First-principles data

Sb_4/F-TiN(111) (full F layer on the next N sites), minimum-energy configuration found, non-reacted with the surface; RPBE (remark: the same calculation in r2SCAN+rVV10 missed its lab check; an idealized termination); binding energy per atom against free atoms (positive if bound) 2.13 eV; energy to split into adsorbed clusters of 2 and 2 atoms 2.81 eV
Mn_3 on single-layer MoTe$_{2}$, minimum-energy configuration found, non-reacted with the surface; r²SCAN+rVV10 (remark: this method missed its lab check; rests on an intact structure that is metastable against reacting with the surface; its magnetic state differs between methods); binding energy per atom against free atoms (positive if bound) 1.42 eV
Ni_n cluster (n = 2) on a 4H-SiC(0001) slab with all top Si atoms singly H-terminated, minimum-energy geometry found, adsorbate–surface reaction allowed; rev-vdW-DF2 (remark: the same calculation in r2SCAN+rVV10 missed its lab check; it reacts with the surface, and a lower structure may well be missing; the program warned about an electronic state); binding energy per atom against free atoms (positive if bound) 3.33 eV
Mg_n cluster (n = 6) adsorbed on a 1T-phase HfS$_{2}$ monolayer, minimum-energy configuration found, non-reacted with the surface; HSE06+D3(BJ)//r²SCAN+rVV10 (remark: the same calculation in r2SCAN+rVV10 missed its lab check); binding energy per atom against free atoms (positive if bound) 1.40 eV; energy to split into adsorbed clusters of 4 and 2 atoms 0.66 eV
Nb_4 on clean Si(100)-p(2×2) with buckled dimers, minimum-energy configuration found, non-reacted with the surface; rev-vdW-DF2 (remark: the same calculation in r2SCAN+rVV10 missed its lab check; an atom lies within the surface; may include a change of the surface itself; the program warned about an electronic state; a cluster fell apart in this method; the flat form isn't level); binding energy per atom against free atoms (positive if bound) 6.65 eV
3-atom Bi nucleus on a substrate-free MoS$_{2}$ monolayer with one S vacancy for every 16 top S sites, minimum-energy configuration found, non-reacted with the surface; PBEsol (remark: the same calculation in r2SCAN+rVV10 missed its lab check); binding energy per atom against free atoms (positive if bound) 2.46 eV
a 2-atom Sn cluster on Mo(110), with half a layer of O in threefold hollows (2×1), lowest form found, unreacted with the surface; PBEsol (remark: the same calculation in r2SCAN+rVV10 missed its lab check; the program warned about an electronic state); binding energy per atom against free atoms (positive if bound) 3.72 eV
clean m-HfO$_{2}$($\bar{1}$11) surface with an adsorbed Nb_4 cluster, minimum-energy configuration found, non-reacted with the surface; HSE06+D3(BJ)//r²SCAN+rVV10 (remark: the same calculation in r2SCAN+rVV10 missed its lab check); binding energy per atom against free atoms (positive if bound) 4.72 eV; energy to split into adsorbed clusters of 2 and 2 atoms 2.97 eV
Pt_5 on single-layer MoSe$_{2}$, minimum-energy configuration found, non-reacted with the surface; PBEsol (remark: the same calculation in r2SCAN+rVV10 missed its lab check; the program warned about an electronic state); binding energy per atom against free atoms (positive if bound) 4.25 eV
a 4-atom Co cluster on α-cristobalite SiO2(101) with 4.9 Cl per nm², lowest form found, unreacted with the surface; HSE06+D3(BJ)//r²SCAN+rVV10 (remark: the same calculation in r2SCAN+rVV10 missed its lab check; may include a change of the surface itself; a lower flat form between the capping groups may have been missed; a much lower form may have been missed; rests on an intact structure that is metastable against reacting with the surface; the flat form may be barely stable, or a saddle); binding energy per atom against free atoms (positive if bound) 1.27 eV; energy to split into adsorbed clusters of 2 and 2 atoms 1.28 eV
Sn_n cluster (n = 3) adsorbed on a 1T-phase SnS$_{2}$ monolayer, minimum-energy configuration found, non-reacted with the surface; PBEsol (remark: the same calculation in r2SCAN+rVV10 missed its lab check; the program warned about an electronic state); binding energy per atom against free atoms (positive if bound) 2.94 eV
Sn_5 on clean β-Si$_{3}$N$_{4}$(0001), minimum-energy configuration found, non-reacted with the surface; PBEsol (remark: the same calculation in r2SCAN+rVV10 missed its lab check; the program warned about an electronic state; the surface is metastable, as it has a lower form); binding energy per atom against free atoms (positive if bound) 4.53 eV
Ag(111)-supported Sn3 cluster, minimum-energy configuration found, non-reacted with the surface; PBEsol (remark: the same calculation in r2SCAN+rVV10 missed its lab check; the program warned about an electronic state); binding energy per atom against free atoms (positive if bound) 3.70 eV